## GaN, pair made of B on the Ga site and a missing Ga atom, charge -3, C1 symmetry, further mode above the host's phonon bands: the 2nd highest of 2, largest on an N with 3 Ga as neighbours
r²SCAN results
remark: the defect has a further local mode, which wasn't calculated; further local modes may be missing
harmonic vibrational frequency: 792 cm^-1

## Pbcn HfO₂ with Sn on 3.12% of cation sites and uncompensated O vacancies on 1.56% of O sites, cell and ions relaxed to zero stress, single Hf₃₁SnO₆₃ SQS cell
r2SCAN+rVV10 results
remark: not checked against measurements
total energy difference with respect to the polar Pca2_1 polymorph: 65.9 meV per formula unit